| Crystal | Symmetry | System | Theory | Electron effective mass m* [mₑ] |
|---|---|---|---|---|
| Ba2ZrHfO6 | P4/mmm | - | DFT (PBEsol) | 0.47 |
| Al3InN4 | Cm | +0.75% uniaxial strain along [010] | mBJ | 0.30 |
| ordered LiTa$_{0.5}$Nb$_{0.5}$O$_{3}$ | #83 | at a pressure of 20 GPa | PW91 | 0.46 |
| ordered ZnHf$_{0.5}$Ti$_{0.5}$O$_{3}$ | #12 | - | DFT (PBEsol) | 1.21 |
| pyrite-type PtP$_{2}$ | - | biaxially strained by -1.5% in the (001) plane | DFT (PBEsol) | 0.96 |
| ordered Mg$_{0.5}$Cd$_{0.25}$Zn$_{0.25}$O | #6 | - | DFT (PBE) | 0.22 |
| Mg$_{4}$HfSiO$_{8}$ | #216 | - | DFT (PBEsol) | 0.38 |
| CsGaF$_{4}$ | #119 | - | DFT-LDA | 0.55 |
| MgAl$_{2}$SiO$_{6}$ | #164 | biaxially strained by +1.5% in the (0001) plane | LDA (VWN) | 0.45 |
| orthorhombic CsPbBr$_{3}$ | - | -1% uniaxial strain parallel to [100] | r2SCAN+rVV10 | 0.70 |
| Ca2PbO4 | Pbam | - | DFT (PBEsol) | 0.37 |
| LaLuO$_{3}$ | #167 | at a pressure of 4 GPa | revPBE+D3(BJ) | 0.61 |
| GeO | #64 | - | rev-vdW-DF2 | 0.39 |
| YSc$_{4}$GaN$_{6}$ | #8 | (100)-plane biaxial strain: +1%, cell clamped out of plane | r2SCAN meta-GGA | 0.31 |
| ordered W$_{0.25}$Mo$_{0.75}$Se$_{2}$ | #25 | (010)-plane biaxial strain: +1.5%, cell clamped out of plane | GLLB-SC | 0.69 |
| ordered ScTa$_{0.5}$Nb$_{0.5}$O$_{4}$ | #82 | biaxially strained by -1% in the (001) plane | DFT (PBEsol) | 2.60 |